{"compound": "PbHgSe₂", "space_group": "R-3m, #166", "system": "at 1 GPa", "method": "PBEsol", "volume [Å3/atom]": 25.1}
{"compound": "InGaAl₈Sb₁₀", "space_group": "Cm, #8", "method": "PBE", "mean distance d_avg of the 4 nearest atoms from the Sb site [Å]": 2.715}
{"compound": "WVGe₂Si₂", "space_group": "P4mm, #99", "method": "MACE-MPA-0 (machine-learned potential)", "volume [Å3/atom]": 14.0}
{"compound": "PbCdSe₂", "space_group": "P-6m2, #187", "method": "LDA", "remark": "doubtful", "average DOS within approximately ±0.2 eV of the Fermi level [states/eV per atom]": 0.036}
{"compound": "CrAu₄", "space_group": "I4/m, #87", "method": "PBEsol", "net spin moment [μB/atom]": 0.76}
{"compound": "Hf₂SnS₃Se₃", "system": "2D sheet, -1.5% biaxial strain in its plane", "method": "PBEsol", "CBM effective mass [mₑ]": 0.35}
{"compound": "CuMnSb", "space_group": "I-4m2", "system": "-1.5% uniaxial strain along [100]", "method": "PET-OMat-S (machine-learned potential)", "E_strained − E_unstrained [meV atom⁻¹]": 0.980, "uniaxial tensile stress (negative in compression) [GPa]": -1.105}
{"compound": "wurtzite GaN", "space_group": "P6₃mc, #186", "system": "+1% uniaxial strain along [11-20]", "method": "GFN1-xTB (tight binding)", "E_strained − E_unstrained [meV atom⁻¹]": 0.592, "uniaxial tensile stress (negative in compression) [GPa]": 1.461}